compound; space group; case; functional; remark; density of states within about 0.2 eV of the Fermi level [states/eV per atom]
MgWRh2(110); P4/mmm; 4.0 Å thick; DFT (LDA); -; 0.834
CuZn8(100); I4/mmm; 8.0 Å thick; hybrid DFT (HSE06); doubtful; 0.311
CaNi2P4; Fddd; (100) surface, 3.8 Å film; DFT (r2SCAN); -; 0.318
Hf2TiIrO8; -; (010) film, about 10 Å thick ({110} on the underlying tetragonal axes), with Se for the outermost O; DFT (r2SCAN); doubtful; 0.218
HfTa2C2; Immm; -; DFT (r2SCAN); -; 0.289
ordered CdS0.25Se0.75(010); C2/m; 5.9 Å thick; DFT (LDA); -; 0.410
Ti2RuB2; P4/mbm; -; r2SCAN+rVV10; -; 0.188
TaMoS2Se2; Pmc21; sheet, 4 layers; r2SCAN+D3(BJ); -; 0.462